DFT results

When a 2D sheet of ZrNBr (strained +1% along both in-plane axes) is calculated with SevenNet-l3i5+D3(BJ) (machine-learned potential), the lowest ω_opt(Γ) (< 0 if imaginary) is 39.21 cm⁻¹. When trigonal Si3Ge2Sn [No. 156] (+0.5% (0001) biaxial strain) is calculated with PET-MAD-S 1.6 (machine-learned potential), the lowest ω_opt(Γ) (< 0 if imaginary) is 57.95 cm⁻¹. We ran PET-MAD-S 1.6 (machine-learned potential) on monoclinic HfTa2Nb4N7 [No. 8] and found that its lowest ω_opt(Γ) (< 0 if imaginary) is 88.32 cm⁻¹. We ran PBE+D3 on BiGaO3 [R-3c] and found that its lowest ω_opt(Γ) (< 0 if imaginary) is -130.5 cm⁻¹. When Pb2Sn4SSe5 [Cm] is calculated with MACE-MPA-0 (machine-learned potential), the lowest ω_opt(Γ) (< 0 if imaginary) is 20.48 cm⁻¹. When orthorhombic Mn2GaB2 [No. 65] is calculated with SevenNet-l3i5 (machine-learned potential), the lowest ω_opt(Γ) (< 0 if imaginary) is 157.8 cm⁻¹. When trigonal Hf2ZrSe6 [No. 162] is calculated with PBE+D3(BJ), the lowest ω_opt(Γ) (< 0 if imaginary) is 57.72 cm⁻¹. We ran revPBE on tetragonal CsCd4As3 [No. 123] and found that its lowest ω_opt(Γ) (< 0 if imaginary) is 38.14 cm⁻¹.